1. HfZr₂Ir₂CuAl₃ (Amm2): DFT (r2SCAN) elastic stiffness constant C44 84.9 GPa, elastic stiffness constant C55 107 GPa, elastic stiffness constant C66 111 GPa